formula & space group & system & functional & remark & result \\
\hline
monoclinic Mn$_3$RuO$_8$ & Pm & +1.6% uniaxial strain along [100], other dimensions held & GGA-PBE & not the ground state; doubtful & N(E) within ~0.4 eV of E$_F$ 0.232 states/eV per atom; spin polarization near E$_F$ 35.53 %; maximum local spin moment 2.789 μB; strain energy 0.782 meV/atom; uniaxial tensile stress (negative in compression) 2.028 GPa \\
orthorhombic Li$_4$TeSeO$_8$ & Amm2 & - & HSE06@PBE & - & calculated smallest direct gap 4.441 eV \\